Q: What does a search for hops corrected in HSE06 (with a learned potential, which alone relaxed some or all structures) give for monoclinic Nb3ScO9 in C2/c (remark: here with no correction for the supercell's size)?
A: The E_m (H_i, 3D, HSE06) is 0.754 eV.

Task: estimate the a search for hops corrected in HSE06 (with a learned potential, which alone relaxed some or all structures) result for orthorhombic AlGd3O6 in Cmc2_1.
Answer: E_m (H_i, 3D, HSE06) 0.711 eV

Task: estimate the HSE06 (on a learned potential's structures, which DFT didn't relax again where its forces were small, with any size correction from that potential's own relaxations, and in HSE06's lattice) result for Ruddlesden–Popper Al2Nd2SrO7.
Answer: E_m (H_i, 3D, HSE06) 1.055 eV

Task: estimate the HSE06 (on a learned potential's structures, which DFT didn't relax again where its forces were small, with any size correction from that potential's own relaxations, and in HSE06's lattice) result for ilmenite-type MgGeO3 in R-3.
Answer: E_m (H_i, 3D, HSE06) 0.872 eV

Task: estimate the a search for hops corrected in HSE06 (with a learned potential, which alone relaxed some or all structures) result for orthorhombic lutetium orthoaluminate in Pnma.
Answer: E_m (H_i, 3D, HSE06) 0.651 eV

Q: What does a search for hops corrected in HSE06 (with a learned potential, which alone relaxed some or all structures) give for LiGdO2 in Pnma (remark: here with no correction for the supercell's size)?
A: The E_m (H_i, 3D, HSE06) is 0.788 eV.

Q: What does a search for hops corrected in HSE06 (with a learned potential, which alone relaxed some or all structures) give for ZrVO4 in P2/c?
A: The E_m (H_i, 3D, HSE06) is 1.117 eV.